With rev-vdW-DF2, we obtain for CuAl3Sb2Te2 in P-4m2 a CBM effective mass of 0.09 m_0.

With r2SCAN, we obtain for ordered Nb$_{0.5}$Ta$_{0.5}$Al$_{3}$ in P4/mmm a mass density of 5.761 g/cm3, a ⟨d$_{NN}$⟩ of 2.711 Å, a lattice parameter a of 3.835 Å, a cell length c of 8.541 Å and a mean Nb-site bond distance (CN = 12) of 2.821 Å.